First-principles data

* AgMnO2 (space group C2/m), biaxial ε∥ = -2%, (100) plane: r²SCAN (remark: not the ground state) maximum distance from O to its first-shell neighbors 2.276 angstrom
* AuO2F6 (space group P-1), at 4 gigapascals: r2SCAN+D3(BJ) maximum distance from O to its first-shell neighbors 1.134 angstrom, ΔV/V0 -12.15 %
* orthorhombic LaTaO4: r²SCAN maximum distance from O to its first-shell neighbors 2.095 angstrom
* ramsdellite TiO2 (space group Pnma), biaxial ε∥ = -1.2%, (100) plane: r²SCAN maximum distance from O to its first-shell neighbors 2.108 angstrom, strain perpendicular to the (100) plane 1.059 %